Computed values

| Formula | Symmetry | Functional | Remark | Result |
|---|---|---|---|---|
| Mg2Hf2GeO8 | C2 | mBEEF | doubtful | hole mass (harmonic mean over directions) 2.209 m_e |
| Ga3AlBP5 | Imm2, No. 44 | HSE | - | calculated smallest direct gap 1.470 eV |
| Pd4Se | P-421c, No. 114 | DFT-LDA | - | volume 15.0 Å³ per atom |
| MgMo2Se4 | Fd-3m, No. 227 | GGA-PBEsol | not the ground state; without LO-TO splitting | top optical phonon 282 cm⁻¹ |